Crystal & Space group & System & Theory & Defect formation energy [eV] \\
\hline
Al2Ge2O7 & C2/c & neutral O vacancy, O-rich & r2SCAN & 3.55 \\
wolframite-type MnMoO4 & P2/c & neutral O vacancy, O-rich & r2SCAN+U & 4.09 \\